Crystal; Symmetry; Functional; Remark; Magnetization M [Bohr magnetons per atom]
ordered TiGe0.25Si1.75; No. 24; r2SCAN; -; 0.0
AgBC4N4; P-43m; r2SCAN; -; 0.0
FeNi4Zn3; P4/mmm; r2SCAN; the magnetic order is undecided; 0.0
CrB-type ScGa; -; r2SCAN; the magnetic order is undecided; 0.1